First-principles data

| crystal | system | functional | remark | result |
|---|---|---|---|---|
| erbium-doped wurtzite GaN (33.3% of cation sites) | stress-free, one quasi-random Ga32Er16N48 cell | HSE06 on r²SCAN+rVV10 geometries | this method missed its lab check; 4f levels left out | calculated energy gap (counting any defect levels) 3.10 eV |
| first intermediate in the aqueous cleavage of the Si-Si bond of Si(OH)3-SiH3 (a cluster model of silicon) by F⁻ | no further explicit waters, etchant at 1 mol/L, associative path; at this point: adduct | ωB97M-V/SMD//B3LYP-D4 | - | Wiberg bond index of the Si–Si bond to the leaving group 0.85; net atomic charge of the silicon centre from intrinsic atomic orbitals 1.58 e; IAO partial charge of the leaving silicon atom 0.24 e; Wiberg bond order (WBO) of the new silicon–fluorine bond 0.41 |